DFT results

K2AuSb (Cmcm) (carriers: electrons) was studied in full matrix elements in PBEsol, on HSE06's bands, where its electron mobility calculated with full electron–phonon matrix elements equals 95 cm2/V·s. Within full matrix elements in PBEsol, on HSE06's bands, hexagonal NaTaSe<sub>2</sub> (P6<sub>3</sub>/mmc, #194) (carriers: electrons) is found to have an electron mobility calculated with full electron–phonon matrix elements of 160 cm2/V·s.